Calculated properties

With optB86b-vdW, we obtain for VFeIrGe (No. 216) (remark: not the ground state) a DOS within ~0.2 eV of E_F of 0.808 states/eV per atom, an average band velocity magnitude at E_F of 1.884 10⁵ m/s, a near-E_F spin polarization of 70.28 % and a largest local spin magnetic moment μ_spin of 1.650 μB.